CaY2HfCON2 in P4/nmm, #129 by r2SCAN -> volume per atom 13.9 Å^3/atom
MgGe2SeCl4 in P3m1 by r2SCAN -> volume per atom 26.3 Å^3/atom